Computed values

dehydrated a-SiO₂ (strained, exposed Si sites, 1.4 free OH nm⁻²), F atom (in C2F3O2; bonded to C; one of 3 alike) of reacted CF3COOH (split into C2F3O2 (on Si) and H (on O)), coverage = 0.69/nm2 by r2SCAN ΔSCF on r2SCAN+rVV10 geometries (remark: not checked against measurements; one small patch, and a learned potential made the glass; the surface is metastable, as it has a lower form; other products may be lower) => core-level F 1s binding-energy shift (relative to F bonded to C in gaseous CF3COOH) -0.40 eV, initial-state part of the F 1s shift (relative to F bonded to C in gaseous CF3COOH) 0.16 eV, final-state (screening) part of the F 1s shift (relative to F bonded to C in gaseous CF3COOH) -0.56 eV
am-Al₂O₃ with a surface F concentration of 7.2 at./nm², F atom (bonded to Mo; F-Mo 1.82 Å; one of 4 alike) of intact adsorbed MoF6, coverage = 0.90/nm2 by HSE06 ΔSCF on r2SCAN+rVV10 geometries (remark: not checked against measurements; one small patch, and a learned potential made the glass; the surface is metastable, as it has a lower form; at best metastable, as a reacted form is lower; less sure, as electrons probably drifted into a level that the hole pulls down) => core-level F 1s binding-energy shift (relative to F bonded to Mo in gaseous MoF6) -0.01 eV